First-principles data

Crystal & Symmetry & measured & Method & Result \\
\hline
Cu3VS2Te2 & Cmm2 & - & PET-OMAD-S (machine-learned potential) & G_VRH 22.13 GPa; E_Hill 56.27 GPa; Poisson's ratio (Voigt–Reuss–Hill average) 0.271; speed of sound (longitudinal, polycrystalline) 3.618 km/s; vt (polycrystal) 2.026 km/s; θD from elastic constants 241.1 K \\
Al4PAs2Sb & #115 & - & r2SCAN meta-GGA & G_VRH 42.49 GPa; E_Hill 106.9 GPa; c11 139.3 GPa; c12 28.27 GPa; c13 53.95 GPa \\
Ca8Pd3Au & #89 & - & MACE-MPA-0 (machine-learned potential) & G_VRH 16.24 GPa; E_Hill 41.89 GPa; c11 62.52 GPa; c12 23.43 GPa; c13 20.83 GPa; c33 46.59 GPa \\
GeAs2 & #205 & - & PET-OMAD-S (machine-learned potential) & G_VRH 33.98 GPa; E_Hill 86.73 GPa; c11 104.8 GPa; c12 44.41 GPa; c44 36.77 GPa; Poisson's ratio (Voigt–Reuss–Hill average) 0.276 \\
Sc2SnGeO7 & #8 & - & DFT (PBEsol) & G_VRH 45.22 GPa; E_Hill 120.2 GPa; highest zone-center phonon frequency of the computed cell 932.5 cm⁻¹; Poisson's ratio (Voigt–Reuss–Hill average) 0.329; speed of sound (longitudinal, polycrystalline) 6.304 km/s; vt (polycrystal) 3.181 km/s \\
Pt2AgAu5 & #139 & - & PET-OMAD-S (machine-learned potential) & G_VRH 32.60 GPa; E_Hill 92.22 GPa; highest zone-center phonon frequency of the computed cell 175.9 cm⁻¹; energy relative to the composition-weighted average of PtAg3 and PtAu3 in their Pm-3m forms -13.60 meV atom⁻¹; Poisson's ratio (Voigt–Reuss–Hill average) 0.414; speed of sound (longitudinal, polycrystalline) 3.434 km/s \\
TiIrCuAl6 & #99 & - & PET-OMat-S (machine-learned potential) & G_VRH 47.14 GPa; E_Hill 121.7 GPa; c11 182.4 GPa; c12 22.86 GPa; c13 76.28 GPa; c33 159.1 GPa \\
Cs2HSeI & #11 & - & DFT (PBEsol) & G_VRH 3.89 GPa; E_Hill 10.24 GPa; Poisson's ratio (Voigt–Reuss–Hill average) 0.315; speed of sound (longitudinal, polycrystalline) 1.955 km/s; vt (polycrystal) 1.015 km/s \\
In2Al2As3Sb & #160 & - & SG4 & G_VRH 25.35 GPa; E_Hill 66.28 GPa; c11 93.67 GPa; c12 40.93 GPa; c13 34.16 GPa; c33 111.1 GPa \\
InAl3BiAs3 & Pm & - & PET-MAD-S 1.6 (machine-learned potential) & G_VRH 29.93 GPa; E_Hill 76.52 GPa; Poisson's ratio (Voigt–Reuss–Hill average) 0.278; speed of sound (longitudinal, polycrystalline) 4.439 km/s; vt (polycrystal) 2.460 km/s; θD from elastic constants 273.9 K \\
ZrPd2Mg & #194 & - & PET-OMAD-S (machine-learned potential) & G_VRH 39.13 GPa; E_Hill 106.3 GPa; c11 177.8 GPa; c12 89.75 GPa; c13 94.01 GPa; c33 218.8 GPa \\
BaSrSi & #62 & - & DFT-LDA & G_VRH 17.00 GPa; E_Hill 43.33 GPa; Poisson's ratio (Voigt–Reuss–Hill average) 0.275; speed of sound (longitudinal, polycrystalline) 3.612 km/s; vt (polycrystal) 2.014 km/s; θD from elastic constants 207.3 K \\
Ca3Al2O6 & I4/mmm & Ca3Al2O6 (Pa-3): Young's modulus 145 GPa & MACE-MPA-0 (machine-learned potential) & G_VRH 79.49 GPa; E_Hill 200.4 GPa; c11 213.1 GPa; c12 151.6 GPa; c13 64.38 GPa; c33 269.9 GPa \\
MgHgZnTe3 & #8 & - & PET-OMAD-S (machine-learned potential) & G_VRH 13.64 GPa; E_Hill 36.77 GPa; Poisson's ratio (Voigt–Reuss–Hill average) 0.348; speed of sound (longitudinal, polycrystalline) 3.165 km/s; vt (polycrystal) 1.527 km/s; θD from elastic constants 161.2 K \\
NbTa2W3 & #38 & - & PET-MAD-S 1.6 (machine-learned potential) & G_VRH 70.72 GPa; E_Hill 187.1 GPa; Poisson's ratio (Voigt–Reuss–Hill average) 0.323; speed of sound (longitudinal, polycrystalline) 4.055 km/s; vt (polycrystal) 2.073 km/s; θD from elastic constants 269.3 K \\
CsLaTe2O8 & #164 & - & BEEF-vdW & G_VRH 10.19 GPa; E_Hill 25.47 GPa; c11 43.38 GPa; c12 24.40 GPa; c13 7.70 GPa \\
Cd2Be2SSe3 & #38 & - & PET-MAD-S 1.6 (machine-learned potential) & G_VRH 29.36 GPa; E_Hill 76.38 GPa; Poisson's ratio (Voigt–Reuss–Hill average) 0.301; speed of sound (longitudinal, polycrystalline) 4.577 km/s; vt (polycrystal) 2.443 km/s; θD from elastic constants 291.8 K \\
Hg4ZnSTe4 & #8 & - & Stillinger-Weber (force field) & G_VRH 15.65 GPa; E_Hill 42.36 GPa; highest zone-center phonon frequency of the computed cell 388.7 cm⁻¹; Poisson's ratio (Voigt–Reuss–Hill average) 0.353; speed of sound (longitudinal, polycrystalline) 3.002 km/s; vt (polycrystal) 1.429 km/s \\
BaCa2Mg & #225 & - & PET-OMat-S (machine-learned potential) & G_VRH 7.25 GPa; E_Hill 19.22 GPa; c11 22.13 GPa; c12 16.34 GPa; c44 13.17 GPa; Poisson's ratio (Voigt–Reuss–Hill average) 0.325 \\
AgCuF6 & #149 & - & DFT (PBEsol) & G_VRH 32.50 GPa; E_Hill 84.22 GPa; c11 93.64 GPa; c12 43.19 GPa; c13 58.37 GPa; c33 125.5 GPa \\
Mg6Te5S & #157 & - & PET-OMat-S (machine-learned potential) & G_VRH 12.98 GPa; E_Hill 34.80 GPa; highest zone-center phonon frequency of the computed cell 304.5 cm⁻¹; energy relative to the composition-weighted average of MgTe and MgS in their P63mc forms 14.32 meV atom⁻¹; Poisson's ratio (Voigt–Reuss–Hill average) 0.340; speed of sound (longitudinal, polycrystalline) 3.916 km/s \\
Sr2ZrPbO6 & #14 & - & SevenNet-0 (machine-learned potential) & G_VRH 61.42 GPa; E_Hill 158.2 GPa; highest zone-center phonon frequency of the computed cell 663.0 cm⁻¹; energy relative to the composition-weighted average of SrZrO3 and SrPbO3 in their Pnma forms 10.39 meV atom⁻¹; Poisson's ratio (Voigt–Reuss–Hill average) 0.288; speed of sound (longitudinal, polycrystalline) 5.684 km/s \\
AlIn3O4F4 & #156 & - & SevenNet-0 (machine-learned potential) & G_VRH 34.06 GPa; E_Hill 92.41 GPa; highest zone-center phonon frequency of the computed cell 657.6 cm⁻¹; Poisson's ratio (Voigt–Reuss–Hill average) 0.357; speed of sound (longitudinal, polycrystalline) 5.675 km/s; vt (polycrystal) 2.678 km/s \\
SnGeSeTe & #160 & - & DFT (PBEsol) & G_VRH 29.31 GPa; E_Hill 71.97 GPa; c11 95.67 GPa; c12 22.07 GPa; c13 29.21 GPa \\